First-principles data

the aqueous equilibrium [Mg(C2H5O7P2)(H2O)4]⁻ ⇌ [Mg(C2H4O7P2)(H2O)4]²⁻ + H⁺, ligand, in any protonation state: 1-hydroxyethane-1,1-diphosphonate / ωB97M-V/SMD//B3LYP-D4 with 12 explicit outer waters (remark: this method missed its lab check; the method's mean absolute error on like measurements is 1.6 log units) / −log₁₀ Ka (T = 25 °C) 7.9 / ΔG° of reaction at 25 °C 45.3 kJ/mol
rutile magnesium difluoride, lead replacing magnesium / DD-RSH-CAM (remark: a charge may not be stable) / photoluminescence linewidth at 300 K for recombination of a conduction-band electron with the defect in charge state +1 0.97 eV
decomposition of surface-bound BH2OC(CH3)(CHC(CH3)(O)) to adsorbed acetylacetonate and adsorbed BH2 on molybdenum (110), acac: acetylacetonate / harmonic transition-state theory on RPBE//rev-vdW-DF2 (remark: a lower, chelated state may have been missed) / log10 of the forward rate constant in s⁻¹ at 200 °C 8.5 / log10 of the forward rate constant in s⁻¹ at 300 °C 9.4 / log10 of the forward rate constant in s⁻¹ at 400 °C 10.1
amorphous GeSe2, one HCl molecule / transition-state theory on r2SCAN on r2SCAN+rVV10 geometries (remark: not checked against measurements; a learned potential made the glass; may hold only below about 10^4 Pa; uncertain by an order of magnitude or more; a real film may be far more permeable; in some cells the gas only turns or shifts at the saddle, or the barrier is only a lower bound for its path, or a lower path may be missing, or the top is approximate, as no saddle converged, or one of the path's saddles is unconfirmed, so the barrier may be too low) / lg P at 25 °C (permeability P in mol/(m·s·Pa), dilute permeant, median over 5 cells) -28.6
alpha-germanium monoselenide, interstitial silver atom / DD-RSH-CAM / Ag–Ge nearest-neighbour bond length for charge +1 2.49 Å / Ag–Ge nearest-neighbour bond length for charge -1 2.50 Å
clean NiSi(010) surface (indexed in Pnma with b as the shortest axis), N atom (in C2H6N; bonded to 2 C, and to Si of the surface) of reacted Sn(NMe2)4 (split into C6H18N3Sn (on Ni and Si) and C2H6N (on Si)), coverage 0.44 per nm² / RPBE ΔSCF on r2SCAN+rVV10 geometries (remark: its lab check passed, but had no case like this; the thin slab distorts; the surface is metastable, as it has a lower form; other products may be lower) / N 1s binding energy (referenced to the Fermi level, calibrated to one measured line) 398.26 eV
product-complex minimum on the gas-phase potential energy surface for the protolysis RhF6 + HCOOH → Rh(HCOO)F5 + HF, quartet / ωB97X-D3(BJ) / interatomic distance R(Rh-F) for the bond cleaved during the reaction 3.59 Å / MBO of the Rh–F bond that breaks in the reaction 0.00 / interatomic distance R(H-O) for the bond cleaved during the reaction 2.83 Å / MBO of the H–O bond that breaks in the reaction 0.00 / Rh-O bond distance (bond that forms during the reaction) 2.06 Å / MBO(Rh–O) for the bond formed during the reaction 0.48
nickel (Fm-3m, #225), freestanding (111) thin film (t = 0.8 nm), 4 atomic layers / GGA-PBEsol / maximum magnetic moment per atomic site 0.67 μB / minimum local magnetic moment (negative if antiparallel to the largest) 0.66 μB / summed site magnetic moments Σm_i per 4-atom cell 2.66 μB
monoclinic HfO2(001) hydroxylated to 7.6 bridged OH groups/nm², C atom (in C9H17N2Zr; bonded to 3 H, N and Zr) of the adsorbed product of the step O-H* + ZrCp(NMe2)3 → O-Zr(C5H5)(NMe2)2* + HNMe2, coverage 0.95 per nm² / r2SCAN ΔSCF on r2SCAN+rVV10 geometries (remark: not checked against measurements; the product may have lower forms) / C 1s XPS peak shift on the binding-energy scale, referenced to the C site bonded to 3 H and N in the gas-phase ZrCp(NMe2)3 precursor 0.20 eV / initial-state part of the C 1s shift (relative to C bonded to 3 H and N in gaseous ZrCp(NMe2)3) 1.46 eV / screening part of the C 1s XPS binding-energy shift relative to C bonded to 3 H and one N in gas-phase CpZr(NMe2)3 -1.26 eV
Pt(C2H5)F5 adsorbed on the Pt(111) surface / rev-vdW-DF2 / smallest bond length between F of the adsorbate and Pt of the surface 2.04 Å / intramolecular Pt–C bond length of the adsorbed species 2.05 Å / C–C bond length in the adsorbate 1.51 Å / longest intra-adsorbate Pt-F bond length 2.28 Å
hafnium zirconate (Pc, #7), tungsten replacing hafnium complexed with gallium replacing hafnium, polar orthorhombic phase, Hf and Zr in alternate (001) planes, charge 0, spin 1/2, about C1 symmetry, nucleus: Zr with 7 O at 2.02 to 2.32 Å, 3.46 Å from the atom with the most spin / HSE06 hybrid DFT (remark: hardly checked against measurements for such a metal; the isotropic part lacks core polarization) / ⁹¹Zr anisotropic hyperfine coupling constant b (A∥ = a + 2b) 0.45 MHz
m-zirconium oxide, oxygen vacancy complexed with calcium replacing zirconium, charge -1, spin 1/2, on the O site with 3 Zr at a mean 2.09 Å, about C1 symmetry, nucleus: O with 3 Zr at 2.09 to 2.26 Å and 1 Ca at 2.34 Å, 4.54 Å from the atom with the most spin / PBEsol on HSE06 geometries / ¹⁷O Fermi contact term -3.35 MHz / electron–nuclear dipolar coupling constant T for ¹⁷O (A∥ = A_iso + 2T) -2.83 MHz / electric quadrupole interaction constant eQV_zz/h of O-17 1.64 MHz / Voronoi spin population of the atom 0.037 electrons